According to HSE06, Al2Ga3N3As2 in C2 has a ΔH_mix relative to Al₅N₃As₂ (C2) and Ga₅N₃As₂ (C2) of -36.45 meV/atom.